{"formula": "Ni5SnTe2", "sg": "I4/mmm", "xc": "r2SCAN+rVV10", "R at λ = 450 nm [%]": 52, "R at λ = 550 nm [%]": 60, "R at λ = 633 nm [%]": 64, "R at λ = 650 nm [%]": 65}
{"formula": "NbPt9Al2", "sg": "P4/mmm", "xc": "r²SCAN", "electric field gradient V_zz at Nb [×10²¹ V/m²]": 1.28, "Nb quadrupolar asymmetry parameter η_Q": 0.00, "magnitude of C_Q(Nb) [MHz]": 9.94, "maximum niobium nuclear quadrupole resonance (NQR) frequency [MHz]": 1.66, "electric field gradient V_zz at Al [×10²¹ V/m²]": 0.11, "Al quadrupolar asymmetry parameter η_Q": 0.00}
{"formula": "Fr2MoOCl5", "sg": "I4mm", "xc": "r2SCAN+U+rVV10", "electric field gradient V_zz at Fr [×10²¹ V/m²]": 14.4, "Fr quadrupolar asymmetry parameter η_Q": 0.20, "electric field gradient V_zz at Mo [×10²¹ V/m²]": -1.46, "Mo quadrupolar asymmetry parameter η_Q": 0.00, "magnitude of C_Q(Mo) [MHz]": 0.776, "maximum molybdenum nuclear quadrupole resonance (NQR) frequency [MHz]": 0.233}
{"formula": "TaRh6Pt2", "sg": "C2/m", "xc": "r²SCAN", "plasma frequency ω_p [eV]": 4.19, "root mean square (RMS) electron velocity on the Fermi surface [×10⁵ m/s]": 3.10, "ρλ [×10⁻¹⁶ Ω m²]": 9.68, "lowest free-carrier plasma energy [eV]": 4.04, "maximum plasma frequency [eV]": 4.28, "resistivity–mean free path product along the best axis [×10⁻¹⁶ Ω m²]": 9.11}